DFT results

formula & system & theory & remark & average reaction energy per molecule [eV] & reaction energy of re-inserting the least stable molecule into the layer [eV] \\
\hline
clean Cu(100) surface & full inhibitor layer of aniline (bound by aniline → C6H6N* + ½ H2), 1.01 nm² cell, 3.9 molecules per nm² & r2SCAN+rVV10 & this method missed its lab check on layers' densities and losses & -0.79 & -0.69 \\
amorphous Al2O3 with 7.2 OH per nm² & full inhibitor layer of 1-octanethiol (bound by OctSH + OH* → C8H17S* + H2O), 1.11 nm² cell, 4.5 molecules per nm² & ωB97M-V//r2SCAN+rVV10 & r2SCAN+rVV10 missed its lab check on layers' densities and losses; one patch of a glass that a learned potential made; the full layer is unfavourable at 200 °C and 100 Pa; the slab has a lower form & -0.20 & 0.13 \\
a-SiO$_{2}$ with a surface OH coverage of 4.1 per nm² & full inhibitor layer of butanoic acid (bound by nPrCOOH + OH* → C4H7O2* + H2O), 1.45 nm² cell, 3.4 molecules per nm² & r2SCAN+rVV10 & this method missed its lab check on layers' densities and losses; one patch of a glass that a learned potential made; the slab has a lower form & -0.02 & 0.01 \\
clean W(110) surface & full inhibitor layer of (dimethylamino)trimethylsilane (bound by SiMe3(NMe2) → SiC5H14N* + ½ H2), 1.48 nm² cell, 2.0 molecules per nm² & optB88-vdW//r2SCAN+rVV10 & r2SCAN+rVV10 missed its lab check on layers' densities and losses & -1.22 & -1.13 \\
clean Mo(110) surface & full inhibitor layer of isopropanol (bound by iPrOH → C3H7O* + ½ H2), 1.54 nm² cell, 3.9 molecules per nm² & rev-vdW-DF2//r2SCAN+rVV10 & r2SCAN+rVV10 missed its lab check on layers' densities and losses; the full layer's count is a toss-up & -1.76 & -1.47 \\
clean Ru(0001) surface & full inhibitor layer of methanesulfonic acid (bound by MeSO3H → CH3SO3* + ½ H2), 1.57 nm² cell, 5.7 molecules per nm² & RPBE//r2SCAN+rVV10 & r2SCAN+rVV10 missed its lab check on layers' densities and losses & -0.15 & 1.00 \\